Simulation summary

gas-phase reaction SiF3(OSiH3) → SiF2(OSiH3) + F by ωB97M-V//PBE0-D3(BJ) → reaction enthalpy for bond cleavage at 298 K 685.6 kJ mol⁻¹, free energy change ΔG for the reaction at 298 K, 1 bar 642 kJ mol⁻¹, free energy change ΔG for the reaction at 500 K, 1 bar 612 kJ mol⁻¹, free energy change ΔG for the reaction at 700 K, 1 bar 582 kJ mol⁻¹
the gas-phase reaction RhCp(vtms)(CO) → RhCp(CO) + SiMe3(vinyl), vtms: vinyltrimethylsilane by ωB97M(2)//PBE0-D3(BJ) (remark: not checked against measurements; a ground state's spin is unsure) → reaction enthalpy for bond cleavage at 298 K 221.4 kJ mol⁻¹
gas-phase reaction NiBr2 → NiBr + Br by r2SCAN-D4//PBE0-D3(BJ) → reaction enthalpy for bond cleavage at 298 K 353.0 kJ mol⁻¹
gas-phase reaction TaCl(OH)4 → TaCl(OH)3 + OH by PBE0-D3(BJ) (remark: not checked against measurements) → reaction enthalpy for bond cleavage at 298 K 454.6 kJ mol⁻¹, ΔS(298 K, 1 bar) for the reaction 185 J/(mol K)